Calculated properties

| Crystal | Symmetry | Method | Remark | Highest Γ-point phonon frequency [cm-1] |
|---|---|---|---|---|
| Lu1 Ru1 Zn4 | F-43m | rVV10 | without LO-TO splitting | 307 |
| Au3 Ba1 Si1 | P4/nmm | SevenNet-0 (machine-learned potential) | without LO-TO splitting | 253 |